First-principles data

[r2SCAN] tetragonal CaRuSn(100) surface (space group No. 129), 6.8 Å thick film: computed band gap = 0.00 eV
[HISS] monoclinic SrSn5Te6(010) surface (space group No. 12), 13.5 Å thick film: computed band gap = 0.92 eV
[HSE06] monoclinic LuScTl2Se4 (space group No. 10): computed band gap = 1.22 eV
[HSE06] monoclinic Ca2AlF8(100) surface (space group No. 12), 13.1 Å thick film: computed band gap = 0.00 eV
[r2SCAN+rVV10] monoclinic SrO2(010) surface (space group No. 15), 5.7 Å thick film: computed band gap = 1.64 eV
[rev-vdW-DF2] tetragonal PtAgCu2(110) surface (space group No. 123), 3.9 Å thick film: computed band gap = 0.00 eV
[HSE12s] tetragonal Ba2YO3F(100) surface (space group No. 129), 4.3 Å thick film: computed band gap = 3.83 eV
[N12-SX] rhombohedral SrS2O6 (space group No. 146), sheet, 4-layer stack (remark: doubtful: the cells may differ in a second way, such as a distortion that only some of them made, so their differences needn't come from the stated change): computed band gap = 7.45 eV
[HISS] monoclinic YClBr2 (space group No. 12), sheet, 2-layer stack: computed band gap = 5.83 eV
[HSE06] monoclinic SrZnSn2(110) surface (space group No. 11), 9.8 Å thick film: computed band gap = 0.00 eV
[PBEsol] orthorhombic FeRh2Al8(001) surface (space group No. 71), 16.0 Å thick film (remark: not the ground state): computed band gap = 0.00 eV
[HLE16] monoclinic ordered Sr0.2Ca0.8O(010) surface (space group No. 12), 6.8 Å thick film: computed band gap = 3.04 eV
[HSE06] LaPt2B2C (space group I4/mmm), (100) surface, 5.8 Å film: computed band gap = 0.00 eV; vs experiment: bulk LaPt2B2C (LuNi2B2C type, I4/mmm): band gap 0 eV (a metal, no gap)
[r2SCAN] tetragonal RhCo(110) surface (space group No. 141), 5.1 Å thick film: computed band gap = 0.00 eV
[HISS] cubic Cs2KIrF6(110) surface (space group No. 225), 9.6 Å thick film: computed band gap = 4.37 eV
[HSE06] tetragonal La2SnO(001) surface (space group No. 129), 9.2 Å thick film: computed band gap = 0.00 eV
[PBEsol+SOC] tetragonal EuCuOSe (space group No. 129): computed band gap = 0.00 eV
[HSE06] monoclinic Hf2TiN3 (space group No. 11): computed band gap = 0.00 eV
[HSE06] hexagonal Mg3Pd (space group No. 194): computed band gap = 0.00 eV
[HSE03] tetragonal AuAl8(001) surface (space group No. 139), 8.0 Å thick film: computed band gap = 0.00 eV
[MS1] monoclinic K2PdF4 (space group No. 12): computed band gap = 2.63 eV
[HISS] rhombohedral ordered Hg0.25Zn0.75S0.75Se0.25(11-20) surface (space group No. 160), 3.9 Å thick film: computed band gap = 3.56 eV
[HSE06] SrMg2Rh (space group Cmcm), (001) surface, 12.0 Å film: computed band gap = 0.00 eV
[HSEsol] In2Cu2Sn (space group C2/c), (001) surface, 5.7 Å film: computed band gap = 0.00 eV